DFT results

When ZrN (zirconium nitride) [Fm$\bar{3}$m] (in biaxial tension in (111), equal strains in the plane, free along its normal) is calculated with DFT (r2SCAN) (remark: not checked against measurements; approximate; only a few wavevectors were tested), the Cauchy stress at the first lattice instability (soft-phonon type) is 38.8 GPa and the in-plane equibiaxial strain ΔL/L$_{0}$ at which the lattice first becomes unstable is 11.2 %. When AlAs [F-43m] (under a constant hydrostatic pressure of 8 GPa, in tension along [100], other stresses relaxed, stress and strain counted from the hydrostatic state) is calculated with DFT (r2SCAN) (remark: not checked against measurements; approximate; only a few wavevectors were tested), the elastic-instability-limited theoretical strength (true stress) is 23.7 GPa and the relative elongation ΔL/L$_{0}$ at the first loss of stability is 20.8 %.